First-principles data

Compound	Symmetry	Functional	Pugh's ratio B/G	Speed of sound (longitudinal) [km/s]	Transverse sound velocity [km/s]	Mean sound speed [km/s]	Debye temperature (ΘD) [K]	Minimum lattice thermal conductivity [W/mK]
CaEu(CN2)Br2	Cm, No. 8	r2SCAN	2.29	3.97	2.09	2.33	251	0.59